First-principles data

a-InGaZnO4 at a low density of 5.53 g/cm³, Zn atom (bonded to 4 O and 1 H; to 4 O without the defect; 1.71 Å from the defect) at interstitial H (charge -1; as H on metal; nearest metals Zn at 1.6 Å, Zn at 1.7 Å, Zn at 2.9 Å, Zn at 3.1 Å and In at 3.3 Å) by r2SCAN meta-GGA (remark: such values missed their lab check; a learned potential made the glass; usually not the lowest form at this charge) -> ⁶⁷Zn quadrupolar coupling constant C_Q -12.6 MHz, asymmetry parameter η of the electric field gradient tensor 0.51